DFT results

Compound	Space group	Case	Functional	Result
MgZnCl4	C2/m	sheet, 1 layer	PBE+D3(BJ)	mean nearest-neighbour distance 2.483 Å; thickness between the outermost atoms 2.778 Å; a 3.584 Å; cell parameter along the b axis 6.198 Å
beta-NiMn	-	(110) facet, 6.1 Å thick film	PBEsol	mean nearest-neighbour distance 2.433 Å; height difference between the highest and lowest nuclei in the film 4.153 Å; minimum nearest-neighbour distance 2.372 Å
CoAuPb₄	I422, tetragonal	(100) facet, 10.3 Å thick film	LDA	mean nearest-neighbour distance 2.728 Å; height difference between the highest and lowest nuclei in the film 9.069 Å; minimum nearest-neighbour distance 2.603 Å
CoFe	Cmmm, orthorhombic	(100) facet, 4.2 Å thick film	PBEsol	mean nearest-neighbour distance 2.372 Å; height difference between the highest and lowest nuclei in the film 2.698 Å; minimum nearest-neighbour distance 2.360 Å
InGaAlAs3	P3m1	(11-20) surface, 6.2 Å film	PBE	mean nearest-neighbour distance 2.507 Å; height difference between the highest and lowest nuclei in the film 4.921 Å; minimum nearest-neighbour distance 2.453 Å
In3As2Sb	P3m1	(11-20) surface, 8.8 Å film	PBEsol	mean nearest-neighbour distance 2.656 Å; height difference between the highest and lowest nuclei in the film 7.673 Å; minimum nearest-neighbour distance 2.613 Å
rutile titanium dioxide	P4₂/mnm, tetragonal	(100) facet, 11.5 Å thick film	PBEsol	mean nearest-neighbour distance 1.871 Å; height difference between the highest and lowest nuclei in the film 11.07 Å; minimum nearest-neighbour distance 1.832 Å
PdAu	-	(112̄0) thin film, film thickness ~7 Å, {110}-oriented with respect to the parent cubic axes, Ni in place of the outermost Pd	PBE	mean nearest-neighbour distance 2.657 Å; thickness between the outermost atoms 5.755 Å; nearest-neighbour separation between a substitutional atom and the host film 2.502 Å
CuAl2-type AgIn₂	-	(101) facet, 11.1 Å thick film	PBE	mean nearest-neighbour distance 2.922 Å; height difference between the highest and lowest nuclei in the film 9.831 Å; minimum nearest-neighbour distance 2.884 Å
vacancy-ordered double perovskite potassium hexabromoplatinate(IV)	-	(111) facet, 12.2 Å thick film	PBE	mean nearest-neighbour distance 2.735 Å; height difference between the highest and lowest nuclei in the film 9.008 Å; minimum nearest-neighbour distance 2.501 Å
thenardite (Na2SO4)	Fddd	(010) surface, 12.2 Å film	PBEsol	mean nearest-neighbour distance 1.723 Å; height difference between the highest and lowest nuclei in the film 11.57 Å; minimum nearest-neighbour distance 1.472 Å
PdNi	C2/m	(100) surface, 17.1 Å film	PBEsol	mean nearest-neighbour distance 2.505 Å; height difference between the highest and lowest nuclei in the film 15.06 Å; minimum nearest-neighbour distance 2.428 Å